Calculated properties

According to LDA on r²SCAN geometries, slip by 1/2[1-10] on the (110) plane in lead(II) selenide (PbSe) (Fm-3m, cubic) (remark: not checked against measurements; the crystal is soft or unstable, so it depends on the cell's height) has an unstable SFE with out-of-plane relaxation only of 460 mJ/m².

At the PBEsol on r²SCAN geometries level, slip by 1/2[1-10] on the (111) plane in cobalt disilicide (CoSi2) (Fm-3m, cubic) (slip between atomic layers 1.57 Å apart, 2% in-plane biaxial tension) (remark: not checked against measurements) shows an unstable SFE with out-of-plane relaxation only of 1618 mJ/m².

At the RPBE on r²SCAN geometries level, slip by 1/6[11-2] on (111) in Al (Fm-3m) (under 2% tensile biaxial strain in the plane) (remark: not checked against measurements) shows an unstable SFE with out-of-plane relaxation only of 160 mJ/m² and a generalized stacking fault energy (GSFE) at the end of the slip path, relaxed only normal to the fault plane of 119 mJ/m².

According to HSE06 on r²SCAN geometries, slip by 1/6[11-2] on the (111) plane in silicon (Si) (Fd-3m, cubic) (glide set, n-type, free carriers 10×10²⁰ /cm³) (remark: not checked against measurements) has an unstable SFE with out-of-plane relaxation only of 2006 mJ/m² and a generalized stacking fault energy (GSFE) at the end of the slip path, relaxed only normal to the fault plane of 63.1 mJ/m².

According to PBEsol on r²SCAN geometries, slip by 1/3[-12-10] on the (10-10) plane in ruthenium metal (Ru) (P6_3/mmc, hexagonal) (2% biaxial tensile strain in the plane) (remark: not checked against measurements) has an unstable SFE with both in-plane and out-of-plane relaxation of 1266 mJ/m².

According to PBEsol on r²SCAN geometries, slip by 1/2[1-10] on (110) in GaSb (F-43m) (remark: not checked against measurements) has an unstable SFE with both in-plane and out-of-plane relaxation of 866 mJ/m².

At the PBEsol on r²SCAN geometries level, slip by 1/2[1-10] on the (111) plane in gallium(III) arsenide (GaAs) (F-43m, cubic) (shuffle-set slip, in-plane biaxial strain of +2% (positive = tensile)) (remark: not checked against measurements) shows an unstable SFE with both in-plane and out-of-plane relaxation of 1083 mJ/m².

At the PBEsol on r²SCAN geometries level, slip by 1/3[1-100] on the (0001) plane in gallium(III) nitride (GaN) (P6_3mc, hexagonal) (glide-set plane) (remark: not checked against measurements) shows an unstable SFE with out-of-plane relaxation only of 1836 mJ/m² and a generalized stacking fault energy (GSFE) at the end of the slip path, relaxed only normal to the fault plane of 43.4 mJ/m².